Simulation summary

We ran PET-OMAD-S (machine-learned potential) on Pd4ZrSi [P-6] and found that its bulk modulus K is 174 GPa. When Si5C [I-4m2, No. 119] is calculated with DFT (PBEsol), the computed energy gap is 0.00 eV. When a 2D sheet of Sb4SSe2Te3 is calculated with HSE06@PBE (remark: doubtful), the electron affinity χ is 3.92 eV. We ran PBE+D3(BJ) on a 2D sheet of VSSe [P6_3mc, No. 186] (thickness of 4 layers) and found that its energy of cleavage is 0.60 J/m². When the (11-20) surface of SrZn2Sb2 [P-3m1] (4.6 Å film) is calculated with DFT (PBEsol) (remark: doubtful: it includes the strain energy of another functional's geometry), the surface formation energy is 0.53 J/m². We ran SevenNet-l3i5 (machine-learned potential) on Ga6PN5 [Cm] and found that its formation enthalpy is -0.32 eV/atom. We ran r2SCAN+D4 on a (11-20)-oriented surface of ordered In0.5Al0.5N [R-3m, No. 166] (9.2 Å thick film) and found that its electron affinity χ is 4.51 eV. We ran r2SCANh+D4 on In8O11N [P1] (far pair) and found that its total magnetization of the cell is 2 Bohr magnetons and its maximum atom-resolved spin moment is 0.691 Bohr magnetons. When CoNi2Cu2 [I4/mmm, No. 139] is calculated with optB88-vdW, the density of states within about 0.2 eV of the Fermi energy is 0.728 states/eV per atom, the spin polarisation in the vicinity of the Fermi level is -52.66 % and the maximum atom-resolved spin moment is 1.607 Bohr magnetons. When a (11-20)-oriented surface of InGa2As3 [P3m1, No. 156] (4.1 Å thick film) is calculated with DFT (PBEsol), the surface formation energy is 0.50 J/m². When a neutral tellurium-on-selenium antisite defect (TeSe) (6-fold site) in Sb2SeTe2 [P1, No. 1] (30-atom supercell, referenced to the pure elements) is calculated with r2SCAN+D3(BJ), the E_f is 0.38 eV. When a (11-20)-oriented surface of CdZnSeTe [R3m, No. 160] (6.6 Å thick film) is calculated with HSE06@PBE, the computed Eg^dir is 2.279 eV. When a sheet of YTe3 [Cmcm] (1 layer) is calculated with rev-vdW-DF2 (remark: doubtful: it includes the strain energy of another functional's geometry), the formation enthalpy is -0.90 eV/atom. When CoNiSi4 [P4/mmm, No. 123] is calculated with WC (remark: doubtful: it includes the strain energy of another functional's geometry), the formation enthalpy is -0.50 eV/atom. When a (110)-oriented surface of TaTiC2 [P4/mmm, No. 123] (10.9 Å thick film) is calculated with DFT (PBEsol), the density of states within about 0.2 eV of the Fermi energy is 0.321 states/eV per atom. When a (001)-oriented surface of B1 scandium(III) nitride (18.0 Å thick film) is calculated with LAK, the E_vac − E_VBM is 3.88 eV.